DFT results

According to HSE06, Hf3 Se4 Te2 in P31m has a computed VBM–CBM gap of 0.65 eV.
According to HSE06, Al1 Nb1 O3 in Pca2_1 has a computed VBM–CBM gap of 1.79 eV.
Measurements on ZnF2 (P42/mnm) find a band gap of 7.0 eV. At the DD-r²SCANH with spin-orbit coupling level, rutile zinc fluoride in P4_2/mnm shows a computed VBM–CBM gap of 9.41 eV.
Experiment gives AlN (F-43m) a band gap of 5.4 eV (zincblende, 0 K). According to DD-r²SCANH, 3C-aluminum nitride has a computed VBM–CBM gap of 5.60 eV.
At the DD-RSH-CAM with spin-orbit coupling level, Ge5Si3S16 in P1 shows a computed VBM–CBM gap of 3.44 eV.
According to HSE06, As3 P1 Sn3 in I2_13 has a computed VBM–CBM gap of 1.19 eV.
According to G0W0 with spin-orbit coupling, O8 Sn1 Zr3 in Pc has a computed VBM–CBM gap of 5.47 eV.
According to HSE06, I8 Li7 in C2 has a computed VBM–CBM gap of 2.84 eV.
At the r²SCAN+U level, Cu2 Ge1 O8 Pb2 Si1 Tl2 in P2_1 shows a computed VBM–CBM gap of 2.13 eV.
According to DD-r²SCANH with spin-orbit coupling, Mo1 Nb2 O8 in Cmm2 has a computed VBM–CBM gap of 3.19 eV.
According to r²SCAN+rVV10, Al2 Bi1 In1 Sb2 in Imm2 has a computed VBM–CBM gap of 0.61 eV.
In experiments on SiO2 (hexagonal, P3121), the band gap is 8.9 eV (direct). At the HSE06 level, coesite (silica) in C2/c shows a computed VBM–CBM gap of 7.71 eV.
At the HSE06 level, S3 Se3 V2 W1 in P6_3cm shows a computed VBM–CBM gap of 0.83 eV.
At the HSE06 level, Cd2GaAsS2 in Pmn21 shows a computed VBM–CBM gap of 1.20 eV.
At the r2SCAN level, Mg1 N2 Sr1 Zn1 in P3 shows a computed VBM–CBM gap of 1.49 eV.
At the G0W0 with spin-orbit coupling level, Al2 Bi1 Mg1 Sb1 Te1 in P3m1 shows a computed VBM–CBM gap of 0.89 eV.